Computed values

When tetragonal Ni₄Nb₄Ge₇ (I4/mmm, tetragonal) is calculated with DFT (PBE), the largest spin moment on one atom is 0.000 μB. We ran r2SCAN meta-GGA on orthorhombic Rb₂Fe₂O₃ (Pnma, orthorhombic) and found that its largest spin moment on one atom is 3.460 μB. We ran HSE06 hybrid DFT on tetragonal Sr₂TiMnO₆ (P4/mmm, tetragonal) (at 12 GPa) (remark: not the ground state) and found that its largest spin moment on one atom is 2.722 μB. We ran DFT-LDA on Cu2TlSe2O10 (C2/m) and found that its largest spin moment on one atom is 0.000 μB.